Simulation summary

When HfSnSe2Te2 (Cm) is calculated with MS-PBEl, the average DOS within approximately ±0.2 eV of the Fermi level is 0.204 states/eV per atom.
We ran DFT (PBEsol) on Y2Cu3RhB4C2 (C222) and found that its V/N is 11.4 A^3/atom.
We ran GLLB-SC on Cd3Be2S5 (Imm2) and found that its directional harmonic mean hole mass ⟨1/mh*⟩⁻¹ is 0.542 mₑ.
We ran DFT-LDA on Sc4BiS3 (I4/mmm) and found that its average DOS within approximately ±0.2 eV of the Fermi level is 0.506 states/eV per atom.
When lithium scandate (R-3m) is calculated with r2SCAN meta-GGA (remark: doubtful: the cell is unstable against strain in DFT), the elastic stiffness c11 is 234.3 GPa, the elastic stiffness c12 is 64.47 GPa, the elastic stiffness c13 is 46.67 GPa, the elastic stiffness c33 is 300.1 GPa and the elastic stiffness c44 is -13.89 GPa.
When Pb3MoO6 (C2/m) (-1% biaxial strain in the (001) plane) is calculated with WC, the directional harmonic mean hole mass ⟨1/mh*⟩⁻¹ is 0.603 mₑ.
When RuNi6Ag3 (P3m1) is calculated with r2SCAN meta-GGA, the ρ is 9.923 g/cm^3, the ⟨dNN⟩ is 2.503 Å, the unit cell dimension a is 2.661 Å, the cell parameter along the c axis is 21.20 Å and the average of the 12 shortest interatomic distances from the Ni site is 2.601 Å.
We ran DFT-LDA on Zr2Ti2BiSb (I4mm) and found that its V/N is 20.1 A^3/atom.